First-principles data

At the r²SCAN+rVV10 level, a-Al27.6Hf4.6Zr3.5Y2.7O61.6 (remark: a learned potential made the glass; this method failed its lab check; its conductivities tend to be low) shows an Allen-Feldman thermal conductivity at 100 K of 0.446 W/m-K, an Allen-Feldman thermal conductivity at 150 K of 0.684 W/m-K, an Allen-Feldman thermal conductivity at 200 K of 0.871 W/m-K, an Allen-Feldman thermal conductivity at 250 K of 1.01 W/m-K, an Allen-Feldman thermal conductivity at 400 K of 1.25 W/m-K and an Allen-Feldman thermal conductivity at 500 K of 1.33 W/m-K.
At the r²SCAN+rVV10 level, amorphous B60Si40 oxynitride with 15% N (remark: a learned potential made the glass) shows an electronic dielectric constant of 2.33 and a static dielectric constant (electronic + ionic) of 3.90.
According to HSE06, H in an interstitial position in a-Si2N2O (⟨…⟩ over sites) (remark: this method failed its lab check in oxides; a learned potential made the glass; the carrier often lies away from the defect) has a (0/+1) level relative to the valence band maximum of 3.31 eV and a (0/+1) level's depth below the conduction band minimum of 1.37 eV.
According to r²SCAN+rVV10, a-GeAsTeSe (atomic ratio Ge:As:Te:Se = 24:10:42:24) (remark: a learned potential made the glass) has an electronic dielectric constant of 11.4 and a static dielectric constant (electronic + ionic) of 19.6.